Computed values

With CHGNet 0.3.0 (machine-learned potential), we obtain for Al2BiTiO6 in R3, no. 146 a V/N of 11 Å3/atom.
With PET-MAD-S 1.6 (machine-learned potential), we obtain for NbP in I4_1md, no. 109 (+0.5% biaxial strain parallel to (100)) a V/N of 16 Å3/atom.
Calculations on Sn2Zn2Ti2Zr in Fmmm, no. 69 (-2% biaxial strain parallel to (010)) with DFT (LDA) yield a V/N of 17 Å3/atom.
With DFT-PBEsol, we obtain for TaBiPb2O6 in Amm2, no. 38 (-1.5% biaxial strain parallel to (001)) a V/N of 17 Å3/atom.
With CHGNet 0.3.0 (machine-learned potential), we obtain for ZrHfO4 in Pc, no. 7 (under an applied pressure of 4 GPa) a V/N of 12 Å3/atom.
Calculations on CuInI4 in R-3m with MACE-MPA-0 (machine-learned potential) yield a V/N of 38 Å3/atom.
Calculations on AlB2Sb3 in P-6m2, no. 187 with PBE+D3(BJ) yield a V/N of 22 Å3/atom.
With DFT-r2SCAN, we obtain for TaNb3C2N2 in Pmm2 (+1% biaxial strain in the (001) plane) a V/N of 11 Å3/atom.